DFT results

orthorhombic Au3 La4 Pb1 (space group Pmm2, #25); HSE06; calculated band gap: 0.0 eV
hexagonal O2 Si1 (space group P6_322, #182), -0.8% uniaxial deformation along [0001]; HSE06; calculated band gap: 7.3 eV; vs experimental value: unstrained O2 Si1 (phase not stated): band gap = 8.8 eV
hexagonal ordered EuZnGe0.5Sn0.5 (space group P-6m2, #187); PBEsol+SOC; calculated band gap: 0.0 eV
La3AuN3 (space group P4/mmm), +1.5% uniaxial strain along [100]; HSE06; calculated band gap: 0.0 eV